Computed values

1. Sr2PdAg3Sb4 [P-4m2]: GGA-PBEsol mean density of states in a window of roughly ±0.4 eV centred on EF 0.364 states/eV per atom
2. La3Pt4ZnCd3 [Cm]: GAM mean density of states in a window of roughly ±0.4 eV centred on EF 0.664 states/eV per atom
3. SrPd2Bi [Pmmn]: HSE mean density of states in a window of roughly ±0.4 eV centred on EF 0.388 states/eV per atom
4. ScHf2Rh4Zn [R-3m], Al-for-Zn substitution (Al_Zn), site fraction 1/4: r²SCAN mean density of states in a window of roughly ±0.4 eV centred on EF 0.552 states/eV per atom
5. TaWMo2C4 [P3m1]: r2SCAN+rVV10 mean density of states in a window of roughly ±0.4 eV centred on EF 0.330 states/eV per atom
6. Ti5Al11 [P4mm], neutral Ti-on-Al antisite (site 1 of 7), 32-atom cell: TM mean density of states in a window of roughly ±0.4 eV centred on EF 0.544 states/eV per atom
7. Ni15Sn4Sb [P4/mmm]: HISS (remark: doubtful: the average over energy may be far from the value at the Fermi level itself, and can even change the other way) mean density of states in a window of roughly ±0.4 eV centred on EF 0.257 states/eV per atom
8. ordered SrMg0.8Zn0.2 [P4/mmm]: r2SCAN+SOC mean density of states in a window of roughly ±0.4 eV centred on EF 0.817 states/eV per atom
9. V6RhPt [Pm-3]: HSE mean density of states in a window of roughly ±0.4 eV centred on EF 0.733 states/eV per atom
10. PtV2S6, W substituting for V in a sheet, 1 in 6: HSE mean density of states in a window of roughly ±0.4 eV centred on EF 0.149 states/eV per atom
11. beta1-trinickel silicide, Be-for-Ni substitution (Be_Ni), site fraction 1/24: HISS+SOC mean density of states in a window of roughly ±0.4 eV centred on EF 0.212 states/eV per atom
12. Fe3Pd4Ni [I4/mmm]: GGA-PBEsol mean density of states in a window of roughly ±0.4 eV centred on EF 0.855 states/eV per atom, degree of spin polarisation around EF -58.22 %, maximum spin magnetic moment on a single atom 3.168 μ_B
13. Ca2Rh3As [R-3m], neutral H interstitial, 24-atom cell: GGA-PBEsol mean density of states in a window of roughly ±0.4 eV centred on EF 0.518 states/eV per atom
14. ordered LaHf0.5Zr0.5Pt [C2/c]: GGA-PBEsol mean density of states in a window of roughly ±0.4 eV centred on EF 0.873 states/eV per atom
15. PdFeTe2 [P-3m1], Cu-for-Pd substitution (Cu_Pd), site fraction 1/9: GGA-PBEsol (remark: doubtful) mean density of states in a window of roughly ±0.4 eV centred on EF 0.916 states/eV per atom, degree of spin polarisation around EF -7.37 %, net spin magnetization integrated over the cell 1.257 μ_B, maximum spin magnetic moment on a single atom 1.200 μ_B
16. Fe2ZnAl [I4/mmm]: MS1 mean density of states in a window of roughly ±0.4 eV centred on EF 0.437 states/eV per atom, degree of spin polarisation around EF -30.70 %, maximum spin magnetic moment on a single atom 2.124 μ_B
17. ordered Zr0.5Ti0.5As [P63mc]: HISS mean density of states in a window of roughly ±0.4 eV centred on EF 0.323 states/eV per atom
18. RuNiSi [P3m1]: AM05 mean density of states in a window of roughly ±0.4 eV centred on EF 0.615 states/eV per atom
19. NbAgIn2 [P4/mmm]: N12 mean density of states in a window of roughly ±0.4 eV centred on EF 0.413 states/eV per atom
20. LaZrN2 [R-3m]: AM05 mean density of states in a window of roughly ±0.4 eV centred on EF 0.277 states/eV per atom
21. L21 NbRu2Al, Li-for-Nb substitution (Li_Nb), x_Li = 25%: r²SCAN mean density of states in a window of roughly ±0.4 eV centred on EF 0.583 states/eV per atom
22. Ni2AuSn4 [R-3m]: SOGGA mean density of states in a window of roughly ±0.4 eV centred on EF 0.383 states/eV per atom
23. Ti2Ta2Ru3Cu [R3m], neutral Ti vacancy (V_Ti) (next to 3 Cu and 5 Ru), supercell of 32 atoms: HSE mean density of states in a window of roughly ±0.4 eV centred on EF 0.320 states/eV per atom
24. TiTa5Pt2 [P-4m2], neutral Pt vacancy (V_Pt), supercell of 32 atoms: HSE mean density of states in a window of roughly ±0.4 eV centred on EF 0.585 states/eV per atom
25. Ag2CuAlSe4 [I-4], Mg substituting for Cu, 1 in 4: EV93 mean density of states in a window of roughly ±0.4 eV centred on EF 0.587 states/eV per atom
26. SrLaNiO4 [Cmcm], Zr-for-La substitution (Zr_La), site fraction 1/4: HISS mean density of states in a window of roughly ±0.4 eV centred on EF 0.000 states/eV per atom, net spin magnetization integrated over the cell 5 μ_B, maximum spin magnetic moment on a single atom 1.702 μ_B
27. La2Pt3SnSi4 [P-4m2], neutral Pt vacancy (V_Pt) (5-fold site), supercell of 30 atoms: r²SCAN mean density of states in a window of roughly ±0.4 eV centred on EF 0.315 states/eV per atom
28. MgMnIn4S8 [R3m], Ga-for-In substitution (Ga_In) (4-fold site), site fraction 1/8: MS0 (remark: not the ground state) mean density of states in a window of roughly ±0.4 eV centred on EF 0.083 states/eV per atom, degree of spin polarisation around EF 94.22 %, net spin magnetization integrated over the cell 9.985 μ_B, maximum spin magnetic moment on a single atom 4.405 μ_B
29. ordered Zr1.75Ti0.25Co [Imma], large pair separation: r2SCAN+SOC mean density of states in a window of roughly ±0.4 eV centred on EF 1.060 states/eV per atom
30. triclinic copper tungstate, Se-for-W substitution (Se_W), site fraction 1/4: GGA-PBEsol (remark: not the ground state; doubtful: the moment doesn't fit the electron count, so bands are partly filled on this k-mesh) mean density of states in a window of roughly ±0.4 eV centred on EF 0.275 states/eV per atom, degree of spin polarisation around EF -33.72 %, net spin magnetization integrated over the cell 3.821 μ_B, maximum spin magnetic moment on a single atom 0.600 μ_B
31. K2AuBr4 [P4/mmm], neutral Br vacancy (V_Br), supercell of 28 atoms: r2SCAN+D3(BJ) mean density of states in a window of roughly ±0.4 eV centred on EF 0.260 states/eV per atom
32. SrPtGa [P-6m2], neutral C interstitial defect (C_i), supercell of 24 atoms: LAK mean density of states in a window of roughly ±0.4 eV centred on EF 0.582 states/eV per atom